a mean-field microkinetic model on RPBE//rev-vdW-DF2 (worse than guessing on published processes) predicts that thermal atomic layer deposition of molybdenum on the Mo(110) surface using CpMo(CO)2(η³-C3H5) followed by O₂ and then NH₃ (doses: 10 Pa for 2 s then 100 Pa for 10 s then 100 Pa for 10 s, with 5 s purges) (remark: this model missed its lab check; the precursor already loosens a ligand as it lands; the model has no sink for the precursor's carbon, so any that stays limits growth; saturation is unsure, as dense layers rebuild the surface; self-limited growth) has a net Mo loading per cycle at T = 400 °C of 1.3 atoms/nm².